Task: estimate the PBEsol result for PbSi₅ (C2/m).
Answer: volume per atom 23 Å³/atom

Task: estimate the PET-OMat-S (machine-learned potential) result for PtCo₃GeSi₃ (R3).
Answer: stiffness matrix element C44 64.73 GPa, Voigt-Reuss-Hill Poisson ratio ν_VRH 0.343, longitudinal sound velocity vl (polycrystalline) 5.578 km/s, aggregate shear-wave velocity VS 2.728 km/s and Debye characteristic temperature from elastic data 396.2 K

Task: estimate the HSE06 result for Ta₂BaS₆ (P3̄1m).
Answer: calculated minimum direct energy gap 2.362 eV

Task: estimate the DD-r2SCANH result for AlAsO₄ (I4̄) ((001) in-plane biaxial strain of +1%).
Answer: calculated minimum direct energy gap 9.394 eV

Task: estimate the PET-OMat-S (machine-learned potential) result for NbLa₂KO₆ (C2/m) ((010) in-plane biaxial strain of +1.5%).
Answer: total energy per atom referenced to zero strain 3.844 meV per atom and half-trace of the in-plane stress tensor (compression negative) 2.406 GPa

Task: estimate the r2SCAN result for Al₄InP₄Sb (R3m) (under uniaxial strain of -3% in the [112̄0] direction).
Answer: lowest zone-centre optic mode frequency (negative when imaginary) 41.43 cm⁻¹

Task: estimate the r2SCAN result for Al₂GaN₃ (Imm2).
Answer: cell length a 3.121 Å, b 9.361 Å, c-axis lattice parameter 4.409 Å, density 4.272 g cm⁻³, mean NN distance 1.897 Å and average distance from Ga to its 4 nearest neighbors 1.951 Å

Q: What does PBEsol give for ZrSi₂ (Cmcm)?
A: The electron-phonon coupling parameter is 0.198 and the electron mean free path (EMFP) at 300 K is 16.58 nm.

Task: estimate the EAM (force field) result for Al₂NiPtTi₂ (P6̄m2) (remark: without LO-TO splitting).
Answer: highest Γ-point phonon frequency 319 cm⁻¹

Task: estimate the vdW-DF-cx result for KFrI₂ (R3̄m) ((0001) in-plane biaxial strain of +3%).
Answer: volume per atom 52 Å³/atom

Q: What does r2SCAN give for Ag₂MgSiS₄ (P4̄2m)?
A: The effective mass of electrons is 0.37 mₑ.

Q: What does SevenNet-0 (machine-learned potential) give for Sc₃YC₂Te₂ (P3m1) (remark: without LO-TO splitting)?
A: The highest Γ-point phonon frequency is 420 cm⁻¹.

Task: estimate the PBEsol result for Zn₃CdSe₃Te (Pmm2).
Answer: formation energy per atom -0.6 eV atom⁻¹

Task: estimate the HSE06 result for Mo₃TaCN₃ (P3m1).
Answer: formation energy per atom -0.1 eV atom⁻¹

Q: What does r2SCAN give for Al₂Ga₃BAs₆ (P3m1) ((0001) in-plane biaxial strain of +1.6%) (remark: without LO-TO splitting)?
A: The highest Γ-point phonon frequency is 630 cm⁻¹.

Q: What does rVV10 give for Sn₂ZrS₃Se₃ (P3m1)?
A: The hole effective mass mh* harmonically averaged over directions is 0.643 mₑ, the G_Hill is 20.07 GPa, the modulus of elasticity (Hill average) is 50.74 GPa, the stiffness matrix element C11 is 108.2 GPa and the stiffness matrix element C12 is 29.30 GPa.

Q: What does SevenNet-l3i5 (machine-learned potential) give for B2NP (I-42d) (-1.2% biaxial strain in the (001) plane)?
A: The volume per atom is 8 Å³/atom.

Task: estimate the PET-OMAD-S (machine-learned potential) result for SrAgIn (Imm2) (-1.5% biaxial strain in the (001) plane).
Answer: volume per atom 26 Å³/atom

Q: What does PBEsol give for Zn₅S₃Te₂ (I4̄m2) (remark: doubtful)?
A: The relative permittivity εr (electronic contribution, averaged over directions) is 7.504, the average lattice thermal conductivity at 300 K is 8.285 W/(m·K), the in-plane (⊥ c) lattice thermal conductivity at 300 K is 9.593 W/(m·K), the average lattice thermal conductivity of the isotopically pure crystal at 300 K is 8.573 W/(m·K) and the directionally averaged long-wavelength refractive index is 2.739.

Q: What does GW (G0W0@HSE06) give for Be₂Sn₂SSe₃ (P3m1)?
A: The calculated E_gap is 0.8 eV.

Q: What does PET-OMat-S (machine-learned potential) give for SrLi₄As₂ (R3̄m)?
A: The formation energy per atom is -0.9 eV atom⁻¹.

Q: What does MS-B86bl give for Al2GaN2As (P3m1)?
A: The formation energy per atom is -0.5 eV atom⁻¹.

Q: What does HSE06 give for SiSn (P-6m2) (at 3 GPa)?
A: The calculated minimum direct energy gap is 0.800 eV.

Q: What does r2SCAN+D4 give for Al₃BN₄ (P4̄3m) (under 3 GPa)?
A: The static k value is 9.

Task: estimate the PBEsol result for ZnNb₂ (P4/nmm) (remark: without LO-TO splitting).
Answer: highest Γ-point phonon frequency 213 cm⁻¹

Q: What does PBEsol give for Sc2VC2 (C2/c)?
A: The volume per atom is 13 Å³/atom.

Task: estimate the mBEEF result for InLa₂Ge (Amm2).
Answer: mean density of states in a window of roughly ±0.2 eV centred on EF 0.953 states/eV per atom and mean Fermi velocity ⟨vF⟩ 2.371 10⁵ m/s

Task: estimate the r2SCAN result for GaIn₃Ca₂Te₈ (Pm) ((010) in-plane biaxial strain of +1.2%) (remark: without LO-TO splitting).
Answer: highest Γ-point phonon frequency 212 cm⁻¹

Task: estimate the PBEsol result for RuFeCaGe₂ (I4̄m2).
Answer: aggregate shear-wave velocity VS 2.712 km/s and Debye characteristic temperature from elastic data 351.7 K

Task: estimate the PBEsol result for PbAgSeF (P4/nmm).
Answer: lowest zone-centre optic mode frequency (negative when imaginary) 39.49 cm⁻¹, relative permittivity εr (electronic contribution, averaged over directions) 10.41 and directionally averaged long-wavelength refractive index 3.226

Task: estimate the HSE06 result for Cd₅SSeTe₃ (R3m).
Answer: formation energy per atom -0.6 eV atom⁻¹

Task: estimate the PBEsol result for Sc₂LaNS₂ (P3̄m1).
Answer: stiffness matrix element C33 209.4 GPa, stiffness matrix element C44 95.37 GPa, Voigt-Reuss-Hill Poisson ratio ν_VRH 0.255, longitudinal sound velocity vl (polycrystalline) 6.512 km/s, aggregate shear-wave velocity VS 3.737 km/s and Debye characteristic temperature from elastic data 481.9 K